First-principles data

We ran r2SCAN+D3(BJ) on Pt4SeS7 in Pm and found that its energy of mixing from PtS2 and PtSe2 in the R-3m structure is 3.066 meV/atom.